{"compound": "gaseous TiCl3(NHMe)", "system": "name: trichloro(methylamido)titanium", "method": "binary-encounter-Bethe (BEB) theory on G0W0 levels//ωB97X-D3(BJ)", "remark": "not checked against measurements", "total electron-impact ionization cross section at 12 eV [Å²]": 0.272, "total electron-impact ionization cross section at 15 eV [Å²]": 2.71, "total electron-impact ionization cross section at 20 eV [Å²]": 7.26, "total electron-impact ionization cross section at 30 eV [Å²]": 13.4, "total electron-impact ionization cross section at 50 eV [Å²]": 18.2, "total electron-impact ionization cross section at 70 eV [Å²]": 19.1}
{"compound": "gaseous NbF5(NMe3)", "system": "name: pentafluoro(trimethylamine)niobium", "method": "binary-encounter-Bethe (BEB) theory on G0W0 levels//ωB97X-D3(BJ)", "remark": "not checked against measurements", "total electron-impact ionization cross section at 12 eV [Å²]": 0.0339, "total electron-impact ionization cross section at 15 eV [Å²]": 0.535, "total electron-impact ionization cross section at 20 eV [Å²]": 4.07, "total electron-impact ionization cross section at 30 eV [Å²]": 10.5, "total electron-impact ionization cross section at 50 eV [Å²]": 17.0, "total electron-impact ionization cross section at 70 eV [Å²]": 19.4}